DFT results

CaPaF6 (Fm-3m)
functional: r2SCAN meta-GGA
calculated band gap: 1.89 eV